Calculated properties

Na2Cd3Si3O10 (space group C2/c); HSE06 hybrid DFT; assured HSE06 electron DOS effective mass: 0.42 mₑ
β-lead fluoride; HSE06 hybrid DFT; assured HSE06 electron DOS effective mass: 2.15 mₑ; minimum direct CB1–CB2 splitting near the CBM (HSE06, up to 5 eV): 3.19 eV; HSE06 max(m*_DOS,e, m*_DOS,h): 14.82 mₑ
magnesium orthogermanate (space group Fd-3m); HSE06 hybrid DFT; assured HSE06 electron DOS effective mass: 0.35 mₑ; minimum direct CB1–CB2 splitting near the CBM (HSE06, up to 5 eV): 1.53 eV